Within PET-OMat-S (machine-learned potential), MgZn4S3Se2 in R3m (+3.6% strain along [1-100], no Poisson relaxation) is found to have an energy relative to the unstrained cell of 8.503 meV/atom and a uniaxial stress, positive in tension of 3.325 GPa.